* Mo3Te5Se, two-dimensional (2D) nanosheet: DFT-PBE mean distance to the nearest neighbour 2.653 Å, height between the outermost atoms 3.699 Å, lattice constant a 6.084 Å, mean distance from Te to its 3 nearest neighbours 2.735 Å, mean distance from Se to its 3 nearest neighbours 2.549 Å
* ordered W0.5Mo0.5O3 [Pmc21], two-dimensional (2D) nanosheet, 3-layer-thick film: rVV10 cleavage energy 0.48 J/m2